Computed values

HSE gives CsIr3Rb2Se6 (Cm) (lattice fixed to that of CsRb2Ir3S6) a calculated E_g^dir of 2.139 eV.
In the lab, Al2BaS4 (cubic, Pa-3) shows a band gap of 4.1 eV. DD-RSH-CAM predicts that Al2BaS4 (Cccm) has a calculated E_g^dir of 5.736 eV.
HISS+SOC gives Be2CdZnTe4 (P3m1) a calculated E_g^dir of 2.335 eV, a hole conductivity effective mass (directional harmonic mean) of 0.314 m_0, a Hill shear modulus of 27.44 GPa, an aggregate Young's modulus Y (VRH) of 70.06 GPa, a single-crystal elastic constant C11 of 86.67 GPa and a single-crystal elastic constant C12 of 32.96 GPa.
HSE gives GeSi2Sn (R3m) (at 4 GPa) a calculated E_g^dir of 0.738 eV.
HSE predicts that InB2N3 (P3m1) has a calculated E_g^dir of 1.070 eV and a hole conductivity effective mass (directional harmonic mean) of 1.068 m_0.
BEEF-vdW predicts that PbS2 (Pa-3) has a calculated E_g^dir of 1.316 eV.
r2SCANh predicts that In4SSe5 (Cm) has a calculated E_g^dir of 1.528 eV.
HISS+SOC predicts that Al5As2P2Sb (I-4m2) has a calculated E_g^dir of 1.837 eV.
LMBJ predicts that ScInAl2N4 (P-4m2) (-1.2% biaxial strain in the (100) plane) has a calculated E_g^dir of 3.033 eV.
LDA gives STeZn2 (P3m1) (+2% strain applied along the [11-20] axis) (remark: doubtful: the gap is so narrow that the bands may be crossed or inverted) a calculated E_g^dir of 0.117 eV.
DD-RSH-CAM gives scheelite-type CaO4W (+3% strain applied along the [001] axis) a calculated E_g^dir of 7.554 eV.
PBE0 predicts that AuPSr2 (R3m) has a calculated E_g^dir of 1.663 eV.